Compound; Symmetry; Theory; Result
TiGaSe3; P21/m; HSE06; calculated least direct gap 0.89 eV
Ni4Ca3As4; Immm; r2SCAN; "elastic constant (C11) 200 GPa; elastic constant (C12) 34.0 GPa; elastic constant (C13) 77.1 GPa; elastic constant (C22) 130 GPa; elastic constant (C23) 59.6 GPa; elastic constant (C33) 166 GPa"
Ti4V4Mo3; C2/m; r2SCAN; net magnetic moment 0.00 μB/atom
PuB2O6; C2; r²SCAN+rVV10; "field gradient Vzz (B) 2.52 ×10²¹ V/m²; field gradient's asymmetry (B) 0.46; quadrupole coupling size (B) 2.47 MHz; highest NQR line (B) 1.28 MHz"
YTi2Co2; I4/mmm; r2SCAN; bulk modulus 129 GPa
Cd2TlCs2Cl7; I4/mmm; HSE06; calculated band gap 3.91 eV
CoPd5Cu2; I4/mmm; r2SCAN; "mean Bader charge (Co) 0.54 e; mean Bader charge (Pd) -0.21 e; mean Bader charge (Cu) 0.26 e"
Rh2Ba5; C2/c; r2SCAN; "field gradient Vzz (Rh) -4.58 ×10²¹ V/m²; field gradient's asymmetry (Rh) 0.53"
Sr5Ge5Si2; C2/m; r2SCAN; formation energy -0.52 eV/atom
Ga3ZnBa2; Cm; r2SCAN; states at the Fermi level 0.51 per eV per atom
LaMgCo2Ge2; P4mm; r2SCAN; "plasma frequency 3.06 eV; rms Fermi velocity 3.59 ×10⁵ m/s; resistivity times mean free path 20.6 ×10⁻¹⁶ Ω m²; lowest plasma frequency 1.98 eV; highest plasma frequency 3.48 eV; resistivity times mean free path along best axis 16.6 ×10⁻¹⁶ Ω m²"
InSn5; P-1; r2SCAN; bulk modulus 51 GPa
NbCu2TlS4; Ama2; r²SCAN shifted to the HSE06 gap; "refractive index at 589 nm (along a) 2.76; refractive index at 589 nm (along b) 2.78; refractive index at 589 nm (along c) 2.91"
AlCo4Y; P-6m2; r2SCAN; "resistivity times mean free path along worst axis 13.6 ×10⁻¹⁶ Ω m²; spin polarisation of current 50 %"
Er2SiAt2; P-3m1; r²SCAN+rVV10; formation energy -1.15 eV/atom
Ga2AuPdBa; P4/nmm; r2SCAN; "plasma frequency 4.40 eV; rms Fermi velocity 6.14 ×10⁵ m/s; resistivity times mean free path 16.2 ×10⁻¹⁶ Ω m²; lowest plasma frequency 2.80 eV; highest plasma frequency 5.01 eV; resistivity times mean free path along best axis 12.5 ×10⁻¹⁶ Ω m²"
Al6GaZn5; P2/m; r2SCAN; "states at the Fermi level per eV per atom of its element (Zn 3d) 0.014; states at the Fermi level per eV per atom of its element (Ga 4s) 0.10; states at the Fermi level per eV per atom of its element (Ga 4p) 0.27; states at the Fermi level per eV per atom of its element (Al 3p) 0.26"
Zn4Ir; C2/c; r2SCAN; "elastic constant (C44) 37.6 GPa; elastic constant (C55) 49.4 GPa; elastic constant (C66) 57.9 GPa; elastic constant (C15) -18.0 GPa; elastic constant (C25) -3.1 GPa; elastic constant (C35) 0.6 GPa"
InPd4Mg5; P4/mmm; r2SCAN; "interband ε2 (0.5 eV) 82; interband ε2 (0.75 eV) 50; interband ε2 (1 eV) 32; interband ε2 (1.25 eV) 21; interband ε2 (1.5 eV) 18; interband ε2 (2 eV) 13"
La4PdIn3; P4/mmm; r2SCAN; "interband ε2 (3 eV) 9.9; interband ε2 (5 eV) 7.9"
V2WCr3; Cmmm; r2SCAN; "interband ε2 (3 eV) 30; interband ε2 (5 eV) 13"
SnAcH; Cmcm; r2SCAN; "interband ε2 (3 eV) 16; interband ε2 (5 eV) 6.1"
Cu4ScCa; F-43m; r2SCAN; "states at the Fermi level per eV per atom of its element (Ca 3d) 0.49; states at the Fermi level per eV per atom of its element (Sc 3d) 1.21; states at the Fermi level per eV per atom of its element (Cu 3d) 0.13"
Ba2Sb2Se5; P21; HSE06; calculated band gap 1.54 eV